First-principles data

Compound, Space group, Method, Result
monoclinic Li₃ReO₄, "P2/c, no. 13", HSE06, calculated least direct gap 1.31 eV; calculated band gap with spin-orbit coupling 0.97 eV; calculated least direct gap with spin-orbit coupling 1.13 eV
orthorhombic Ca₂NiPt₂, "Immm, no. 71", r2SCAN, volume 19.9 Å³/atom
tetragonal YTaCo₄B₄, "P4/mmm, no. 123", r2SCAN, formation energy -0.47 eV/atom
rhombohedral La₂NCl, "R3̄m, no. 166", r2SCAN, resistivity times mean free path along worst axis 185 ×10⁻¹⁶ Ω m²
monoclinic C₁₂H₁₆CaK₂N₁₂O₁₆, "C2/m, no. 12", r²SCAN+rVV10, calculated least direct gap 5.09 eV
hexagonal Ba₅Ga₅Si, "P6̄m2, no. 187", r2SCAN, "electrons per atom (filled shells, Si 3p) 4.2; band centre from the Fermi level (filled shells, Si 3p) -0.96 eV"
trigonal RbCrGe₂Cl₈, "P3̄, no. 147", r²SCAN+U+rVV10, electron effective mass 3.60 m_e
monoclinic MnHfTe₄, "P2/m, no. 10", r²SCAN+rVV10, mean Bader basin volume (Mn) 12.7 Å³; mean Bader basin volume (Hf) 14.7 Å³; mean Bader basin volume (Te) 36.5 Å³